Computed values

monoclinic ZnGaInO₄ (P2/m), Li_{Zn}–Fᵢ complex, Ga and Zn ordered in rows, charge -1, spin 1/2, about C1 symmetry, nucleus: O with 2 Ga at 1.82 to 2.14 Å and 1 Zn at 2.12 Å, with the most spin
functional: HSE06
isotropic ¹⁷O hyperfine coupling a: -41.9 MHz
axial ¹⁷O hyperfine coupling b (A∥ = a + 2b): -112 MHz
quadrupole coupling eQVzz/h of ¹⁷O: -10.9 MHz
field-gradient asymmetry η: 0.41
net spin on the atom (in its Voronoi cell): 0.702 electrons
net s spin on the atom (in its PAW sphere): 0.010 electrons

amorphous In-Ga oxide (In:Ga = 1:1), In atom (bonded to 5 O at 2.12 to 2.22 Å), defect-free, quenched sample 5
functional: LAK on r²SCAN geometries
remark: such values missed their lab check, which had only other elements; a learned potential made the glass
quadrupole coupling C_Q of ¹¹⁵In: 200 MHz

MgO (Fm-3m), N on O's site next to N on O's site, in its lowest form at each charge
functional: r2SCAN
remark: not checked against measurements
transition level above valence band (+2/-1): 1.43 eV
pressure coefficient of the transition level's height above the valence band (+2/-1): -16 meV/GPa
pressure coefficient of the transition level's depth below the conduction band (+2/-1): 77 meV/GPa

a-Al₂O₃-coated a-InGaZnO₄, O atom (bonded to 1 H at 1.00 Å, 1 Ga at 1.90 Å and 1 Zn at 1.95 Å; bonded to the added H; 1.5 Å into the amorphous InGaZnO4 from the interface) at an O vacancy with added 2 H (charge +2; 1.7 Å into the amorphous InGaZnO4 from the interface) in a stack
functional: r²SCAN ΔSCF on HSE06 geometries
remark: atoms' shifts narrowly missed their lab check; one small model of the interface
core-level O 1s binding-energy shift (relative to the mean line inside the amorphous InGaZnO4 without the defect): 2.06 eV

bare (0001)-oriented cobalt surface, reacted H2Se (split into Se (on Co) and 2 × H (on Co)), adsorption density 1.19 nm⁻²
functional: r²SCAN on r²SCAN+rVV10 geometries
remark: other products may be lower
work function with the adsorbate: 5.06 eV

isolated Pd adatom at the A-type step (square microfacet) of Ni(111)
functional: transition-state theory on r²SCAN+rVV10 with RPBE's prefactor
remark: this method missed its lab check on barriers
rate per path of hopping along the step's foot (25 °C): 51000 s⁻¹
rate per path of hopping along the step's foot (100 °C): 1.8e+06 s⁻¹
rate per path of hopping along the step's foot (250 °C): 1.1e+08 s⁻¹
rate per path of hopping along the step's foot (400 °C): 1.1e+09 s⁻¹

orthorhombic HfO₂ (Pca2₁), C_{O} defect, q = +1, 4-coordinate O site, point group C1
functional: HSE06 at r²SCAN's lattice
bond length C-O (at the defect): 1.433 Å

cubic Y₂O₃, Hf_{Y}–N_{O} complex, net charge 0, at the Y lattice position having 6 O atoms 2.25 to 2.33 Å away
functional: r2SCAN
remark: such values missed their lab check
initial-state O 1s binding-energy shift from the perfect crystal (mean over 2 atoms 2.3 Å from the defect's centre): 0.15 eV
initial-state O 1s binding-energy shift from the perfect crystal (one atom 2.5 Å from the defect's centre): 0.25 eV
initial-state O 1s binding-energy shift from the perfect crystal (one atom 2.7 Å from the defect's centre): 0.23 eV
initial-state O 1s binding-energy shift from the perfect crystal (one atom 3.1 Å from the defect's centre): 0.14 eV
initial-state O 1s binding-energy shift from the perfect crystal (one atom 3.4 Å from the defect's centre): -0.06 eV
initial-state O 1s binding-energy shift from the perfect crystal (one atom 3.6 Å from the defect's centre): -0.10 eV

bare W(110), C atom (bonded to 3 H and C; one of 3 alike) of intact adsorbed NEt3, coverage 0.88 per nm²
functional: PBEsol ΔSCF on r²SCAN+rVV10 geometries
remark: not checked against measurements; the hole is probably overscreened in this small cell; a charge-transfer final state, so the main line may lie higher
core-level C 1s binding-energy shift (relative to C bonded to 3 H and C in gaseous NEt3, after adding the adsorbate-free surface's work function): 0.12 eV

cubic ordered In₀.₂₅Al₀.₇₅As (P4̄3m), Ti_{Al} defect, chemically ordered alloy
functional: DD-RSH-CAM
remark: this method missed its lab check on levels
emission width at 300 K (hole capture at charge -1): 0.22 eV

bare Ru(0001), O atom (bonded to C and Hf) of intact adsorbed Hf(OEt)4, coverage 0.63 per nm²
functional: r²SCAN ΔSCF on r²SCAN+rVV10 geometries
remark: not checked against measurements
core-level O 1s binding-energy shift (relative to O bonded to C and Hf in gaseous Hf(OEt)4, a mean over 4 such atoms, after adding the adsorbate-free surface's work function): -0.43 eV
initial-state part of the O 1s shift (relative to O bonded to C and Hf in gaseous Hf(OEt)4, a mean over 4 such atoms, after adding the adsorbate-free surface's work function): 1.39 eV
final-state (screening) part of the O 1s shift (relative to O bonded to C and Hf in gaseous Hf(OEt)4, a mean over 4 such atoms, after adding the adsorbate-free surface's work function): -1.82 eV

unpassivated (010) face of β-Ga₂O₃, ordered monolayer of the thiol C10H5F17S (R-SH → RS* + H*, R = 1H,1H,2H,2H-perfluorodecyl, H* on a surface anion), 2-molecule cell, 2.91 molecules/nm²
functional: r²SCAN+rVV10 on rev-vdW-DF2 geometries
remark: this kind of calculation missed its lab check; such changes were mostly too negative
change in work function on coating (the step in the vacuum level, with no band bending): 0.03 eV

Si-Si scission by F⁻(aq) (Si model cluster: SiH(SiH₃)₂-SiH₃), microsolvated by 6 additional H2O, c(etchant) = 1 mol/L, direct path without an adduct
functional: ωB97M-V/SMD//B3LYP-D4
remark: this method missed its lab check
Gibbs energy barrier at 25 °C (largest rise from the reactants or any minimum reached first): 114.4 kJ/mol
log10 of the Eyring rate per bond in s⁻¹ (25 °C, 1 mol/L of etchant): -7.3
log10 of the second-order Eyring rate constant per bond in L mol⁻¹ s⁻¹ (25 °C, dilute limit): -7.3

wurtzite AlN, Ti_{Al}–Zr_{Al} complex, charge 0, spin 1, about Cs symmetry, nucleus: Ti with 4 N at 1.99 to 2.10 Å, part of the defect and with the most spin
functional: PBEsol on HSE06 geometries
remark: transition-metal guests' couplings missed their lab check; the ground state is unsure; much of the isotropic part may be the PAW potential's error; the orbital term is left out, and may be large
isotropic ⁴⁷Ti hyperfine coupling a: 12.7 MHz

phosphosilicate glass with one P to eight Si (modelled as Si32P4O74), reaction P=O + H2 → P(H)-OH of one molecule with one P=O bond, at one 1.45 Å bond picked for a low product, with the attacked P bonded to 4 O, and the double bond's O to 1 P, before the molecule comes
functional: r²SCAN+rVV10
remark: the glass is a bond-switching model
Bader charge of the attacked P: 3.77 e
Bader charge of the double bond's O: -1.46 e

polar orthorhombic (Pca21) Hf0.5Zr0.5O2 with Sr on 3.12% of the cation sites and W on 3.12% of the cation sites, stress-free, one quasi-random Hf15Zr15SrWO64 cell, uniform polarization reversal with oxygen crossing the cation planes, through Pbcm
functional: r2SCAN
remark: not checked against measurements
switching barrier: 154.4 meV per formula unit
energy of the reversed state relative to the start, with the dopants left in place: 2.6 meV per formula unit
spontaneous polarization (half the charge switched along c): 69.7 μC/cm²

wurtzite GaN (P6₃mc), Mn_{Ga}–Hᵢ complex, charge +1, spin 2, about Cs symmetry, nucleus: Mn with 4 N at 1.89 to 2.43 Å, 1 H at 1.94 Å and 2 Ga at 2.72 Å, part of the defect and with the most spin
functional: HSE06
net spin on the atom (in its Voronoi cell): 3.709 electrons
net s spin on the atom (in its PAW sphere): 0.052 electrons
net p spin on the atom (in its PAW sphere): 0.042 electrons
net d spin on the atom (in its PAW sphere): 3.585 electrons

Ti5Si3 (P63/mcm), Zr on Si's site
functional: optB86b-vdW on r²SCAN geometries
remark: not checked against measurements
solution energy (against bulk Zr and bulk Si): 3.90 eV

trigonal W₂C (P3̄1m), Os_{C} defect, most favorable crystallographically distinct site, rich conditions limited only by the pure elements or spontaneous vacancies, no other intermetallics or compounds included
functional: optB86b-vdW on r²SCAN geometries
remark: not checked against measurements
solution energy (W-rich, Os from bulk Os): 4.92 eV
solution energy (C-rich, Os from bulk Os): 5.08 eV

alpha-quartz SiO₂(0001) carrying 9.7 geminal silanols per square nanometre, band of the symmetric C-H stretch of CH3 bonded to Si (3 modes per cell) at the reacting site after the step O-H* + SiMe3(NMe2) → O-SiMe3* + HNMe2, 1.4 nm² surface cell
functional: r²SCAN+rVV10
remark: the product may have lower forms
mean length of the stretching bonds: 1.094 Å
Cartesian force constant between the bond's two atoms (along the bond): 30.1 eV/Å²

2H-MoTe₂ (P6₃/mmc), Li_{Mo} defect, Δμ_i = 0 for all elements, relative to the elemental phases
functional: HSE06
remark: a hybrid suits this metal reservoir poorly; not checked against measurements
formation energy with Fermi level in mid gap: 2.31 eV
most stable charge with Fermi level in mid gap: -1 e
formation energy with Fermi level at valence band top (charge 0): 2.60 eV
formation energy with Fermi level at valence band top (charge -1): 2.92 eV
formation energy with Fermi level at valence band top (charge -2): 3.83 eV
formation energy with Fermi level at valence band top (charge -3): 4.89 eV

In-Ga-O in the amorphous phase (In:Ga at. ratio 1:5), Ga atom (neighbours O at 1.84, 1.87, 1.87, 1.87 and 2.25 Å; nearest metal Ga at 2.90 Å; 5.66 Å from the defect) at an O vacancy holding one H (charge 0; as H on metal; the missing O was bonded to 4 Ga; nearest metals Ga at 1.9 Å, Ga at 2.1 Å, Ga at 2.5 Å, Ga at 2.5 Å and Ga at 2.6 Å)
functional: HSE06 on r²SCAN geometries
remark: a learned potential made the glass; it may ionize in a larger cell; this form is never the stable one in HSE06
net s spin on the atom (in its PAW sphere): 0.006 electrons
net p spin on the atom (in its PAW sphere): 0.004 electrons
net d spin on the atom (in its PAW sphere): 0.001 electrons

2H-MoTe2 (P63/mmc) with O on 6.25% of the Te sites (1.6×10²¹ cm⁻³), bulk layered crystal, periodic array of neutral dopants, at the undoped r2SCAN+rVV10 lattice, no spin-orbit coupling
functional: TASK on r²SCAN+rVV10 geometries
remark: not checked against measurements
shift on doping of the lowest level into which the valence band edge splits: -0.428 eV
spectral weight of the lowest level into which the valence band edge splits: 31 %
shift on doping of the second-lowest level into which the valence band edge splits: 0.356 eV
spectral weight of the second-lowest level into which the valence band edge splits: 59 %

near-interfacial oxygen vacancy in the SiO₂/Ge(001) system, 0.5 Å into the amorphous SiO2 from interface 1, total charge 0, reaction: Si-Ge + H2 → Si-H + H-Ge
functional: HISS
remark: one path at one site in one model; an end point may not be fully relaxed; may include a change elsewhere in the stack; not checked against measurements
energy of the final state relative to the neutral site alone and H2 in the gas: 0.00 eV

cubic BAs (F4̄3m), uniaxial tension along [100] superimposed on a constant hydrostatic tensile stress of 2 GPa, other stress components relaxed, stress and strain relative to the hydrostatic state
functional: HSE06 on r²SCAN geometries
remark: on a coarse k-mesh that may miss the band edges
band gap (at r2SCAN's highest stress): 0.00 eV

Ta(CH3)3Cl2 adsorbed on Si-terminated TaSi2(10-12) precovered with 7.9 Cl per nm², 1.53 nm² cell
functional: optB88-vdW//rev-vdW-DF2
remark: the same calculation in rev-vdW-DF2 missed its lab check on clean surfaces; the surface itself rearranges; the layer rearranges into a lower form than its reference; may include a further rebuilding of the surface
adsorption energy (negative if bound): -0.58 eV

bond scission of adsorbed CH₂C(O)CHC(CH)O that gives CHC(O)CHC(CH)O* and H* on iridium (100)
functional: optB88-vdW//rev-vdW-DF2
remark: the same calculation in rev-vdW-DF2 missed its lab check
activation barrier from the adsorbed reactant: 0.66 eV

amorphous Nb2O5, reaction Nb-O + NH3 → Nb-NH2 + H-O of one molecule with one Nb-O bond, at one 1.86 Å bond picked for a low product, with the attacked Nb bonded to 5 O, and the leaving O to 2 Nb at an angle of 110° to the bond, at the transition state
functional: r²SCAN+rVV10
remark: a learned potential made the glass; other bonds change too; the attacked bond doesn't fully break
Bader charge of the attacked Nb: 2.80 e
Bader charge of the leaving O: -1.15 e
Bader charge of the molecule's N: -1.38 e
Bader charge of the transferred H: 0.54 e

the aqueous cleavage of the Si-O bond of SiF3-OTi(OH)3 (a cluster model of a silicate of Ti) by water (helped by H3PO4), 3 further explicit waters, etchant at 1 mol/L, an alternative to the lowest path found, associative path
functional: ωB97M-V/C-PCM//B3LYP-D4
remark: this method missed its lab check; the metal has fewer neighbors than in many solids, so may react far more easily than its film; the metal may hold too few waters; forms with a further bridge, which can be much lower, were left out
Gibbs energy barrier at 25 °C (largest rise from the reactants or any minimum reached first): 71.8 kJ/mol

OH⁻/N(CH₃)₄⁺-driven aqueous cleavage of the Si-N bond in the SiO_xN_y model cluster Si(OSiH₃)₃-NHSiH₃, reactants plus 3 explicit H2O, preformed etchant complex conc. 1 M, associative mechanism
functional: r²SCAN-D4/SMD//B3LYP-D4
remark: this method missed its lab check; ωB97M-V's Si-N barriers are far below those from measured etch rates
Gibbs energy barrier at 25 °C (largest rise from the reactants or any minimum reached first): 40.3 kJ/mol
log10 of the Eyring rate per bond in s⁻¹ (25 °C, 1 mol/L of preassociated etchant): 5.7

a regular O atom near the interface of amorphous SiO2 on β-Ga2O3(-201), 1.4 Å into the amorphous SiO2 from interface 1, total charge +1, reaction: among the atoms of O-H, a step that breaks Ga-O and O-H and forms O-H
functional: HSE06
remark: one path at one site in one model; a more direct path may be much lower; not checked against measurements
forward barrier: 0.65 eV

initially bare Nb(110), after adsorbing 6.5 I per nm², removal of one surface atom as NbI3(g), 0.92 nm² cell
functional: RPBE//r²SCAN+rVV10
remark: not checked against measurements; an upper bound
removal energy (at the easiest site found, with any ligands taken from the surface): 5.74 eV